Calculated properties

At the r2SCAN meta-GGA level, the tetragonal Fe$_5$Pt$_3$PdNi (1 1 0) surface [P4mm] (film 5.6 angstroms in thickness) shows a density of states within about 0.2 eV of the Fermi level of 0.699 states/eV per atom, a spin polarisation near the Fermi level of -57.42 % and a largest spin moment on one atom of 3.502 μB.

At the vdW-DF2 level, the tetragonal Co$_3$PdNi$_2$ (1 0 1) surface [P4/mmm] (film 7.3 angstroms in thickness) shows a density of states within about 0.2 eV of the Fermi level of 1.312 states/eV per atom, a spin polarisation near the Fermi level of -78.85 % and a largest spin moment on one atom of 1.919 μB.

At the DFT (PBEsol) level, the (110) surface of Sc4CoNi3 [P4/mmm] (4.4 Å film) shows a density of states within about 0.2 eV of the Fermi level of 0.830 states/eV per atom and a largest spin moment on one atom of 0.000 μB.

According to DFT (PBEsol), the monoclinic CoPdNi$_3$ (0 1 0) surface [Cm] (film 3.8 angstroms in thickness) has a density of states within about 0.2 eV of the Fermi level of 1.562 states/eV per atom, a spin polarisation near the Fermi level of -77.43 % and a largest spin moment on one atom of 2.044 μB.

According to DFT-LDA, the tetragonal Sr$_2$MgAu (1 1 0) surface [P4/mmm] (film 16.1 angstroms in thickness) has a density of states within about 0.2 eV of the Fermi level of 0.788 states/eV per atom.

At the HSE06 hybrid DFT level, the (0001) surface of Ni3Au2In2 [R-3m] (13.3 Å film) shows a density of states within about 0.2 eV of the Fermi level of 0.371 states/eV per atom.

At the MS-PBEl level, the monoclinic AlCu (0 1 0) surface [P2$_1$/m] (film 10.0 angstroms in thickness) shows a density of states within about 0.2 eV of the Fermi level of 0.378 states/eV per atom.

According to DFT-LDA, the (0 0 1) facet of monoclinic VP$_4$ (vanadium tetraphosphide) [C2/m] (film 4.9 angstroms in thickness) has a density of states within about 0.2 eV of the Fermi level of 0.835 states/eV per atom.

At the DFT (PBEsol) level, a slab model of the (010) surface of Y$_2$NiGe (around 8 Å in thickness, indices relative to the ordered structure's axes) shows a density of states within about 0.2 eV of the Fermi level of 0.537 states/eV per atom.

According to TASK, the tetragonal ScZrInGa (1 1 0) surface [P4mm] (film 8.7 angstroms in thickness) has a density of states within about 0.2 eV of the Fermi level of 0.720 states/eV per atom.

According to HSE12, orthorhombic PtTe$_5$ [Cmmm] has a density of states within about 0.2 eV of the Fermi level of 0.217 states/eV per atom.

At the HSE06 hybrid DFT level, the tetragonal Ti$_2$W$_2$CN (1 0 0) surface [I$\bar{4}$m2] (film 8.4 angstroms in thickness) shows a density of states within about 0.2 eV of the Fermi level of 0.473 states/eV per atom.

At the r2SCAN+D3(BJ) level, a freestanding sheet of rhombohedral CdSnSeTe [R3m] (2L) shows a density of states within about 0.2 eV of the Fermi level of 0.136 states/eV per atom.

According to DFT (PBEsol), the orthorhombic La$_2$NiSn$_4$ (0 1 0) surface [Amm2] (film 9.0 angstroms in thickness) has a density of states within about 0.2 eV of the Fermi level of 0.746 states/eV per atom.

At the HSE06 hybrid DFT level, the (101) surface of Ti3Nb2Ru5 [P4/mmm] (6.0 Å film) shows a density of states within about 0.2 eV of the Fermi level of 0.705 states/eV per atom.

According to HSE06 hybrid DFT, a (311) film of AuAl2 (about 13 Å thick, with In for the outermost Al) has a density of states within about 0.2 eV of the Fermi level of 0.392 states/eV per atom.